First-principles data

compound  symmetry  method  elastic stiffness constant C46 [GPa]
TaPt₇  C2/m, monoclinic  r2SCAN  0.7
Ba₂SrSb₂  P2₁/c, monoclinic  r²SCAN+rVV10  3.1